DFT results

Compound  Symmetry  System  Method  Remark  Result
Ir5Co  Amm2, #38  up-down-up-down spin configuration  AM05  doubtful  total energy relative to the calculation initialised with parallel magnetic moments 12.11 meV per Co atom
Co2Ir3Al4  Pmmm, #47  magnetic ordering: UUD  AM05  doubtful  total energy relative to the calculation initialised with parallel magnetic moments 39.67 meV per Co atom
NbRhCo4  F-43m, #216  collinear uudd ordering  r²SCAN  doubtful  total energy relative to the calculation initialised with parallel magnetic moments 274.8 meV per Co atom
defect chalcopyrite CoGa2S4  -  magnetic ordering: UUD  HSE06  doubtful: the k-mesh, or the interpolation on it, may be too coarse  total energy relative to the calculation initialised with parallel magnetic moments 0.931 meV per Co atom
CoF2  Pa-3  spins up-up-down-down  r2SCAN-L  doubtful: the cells may be in different spin or electronic states, so their differences needn't come from the stated change  total energy relative to the calculation initialised with parallel magnetic moments -123.1 meV per Co atom
Co2Ir2NiAg  Amm2, #38  spiral magnetic structure, 120° turn angle  PBEsol  doubtful  total energy relative to the calculation initialised with parallel magnetic moments 59.75 meV per Co atom
CoPd5  Cmmm  spins up-up-down  PBEsol  doubtful  total energy relative to the calculation initialised with parallel magnetic moments 125.4 meV per Co atom
CoCu3  Pm-3m  spins tetrahedral  r²SCAN  doubtful  total energy relative to the calculation initialised with parallel magnetic moments -9.058 meV per Co atom
TiMo2Co  Imm2, #44  collinear uudd ordering  r²SCAN  doubtful  total energy relative to the calculation initialised with parallel magnetic moments 3.852 meV per Co atom
MgCo2  Fd-3m, #227  collinear uudd ordering  r²SCAN  doubtful  total energy relative to the calculation initialised with parallel magnetic moments 366.6 meV per Co atom
Co4Si  I4/m, #87  magnetic ordering: UUD  PBEsol  doubtful  total energy relative to the calculation initialised with parallel magnetic moments 21.51 meV per Co atom; density of states N(E) averaged over approximately E_F ± 0.4 eV 1.589 states/eV per atom; spin polarization P close to the Fermi level -0.57 %
CoPd2  Immm  spins up-up-down-down  PBEsol  doubtful  total energy relative to the calculation initialised with parallel magnetic moments 59.10 meV per Co atom